Computed values

| formula | system | theory | remark | result |
|---|---|---|---|---|
| Si0.5Ge0.5(100) with OH on each dimer's Si and H on its Ge, on alternate sides of the row, with adsorbed RuO4 | molecular adsorbate, areal density 0.82 nm⁻² | r2SCAN+rVV10 | one random arrangement of the alloy; at best metastable, as a reacted form is lower in r2SCAN+rVV10; a bond of the surface opens | shortest O_ads–Si_surf bond distance 1.68 angstrom; largest Δd(Ru-O) on adsorption 0.229 angstrom |
| OH adsorbed on Ru/Si-terminated CsCl-type RuSi(110) precovered with 14.4 Si per nm² | lateral cell area: 0.97 nm² | rev-vdW-DF2 | the surface itself rearranges; an adsorbed state may be short-lived | smallest bond length between O of the adsorbate and Si of the surface 1.67 angstrom; O–H bond distance in the adsorbate 0.97 angstrom |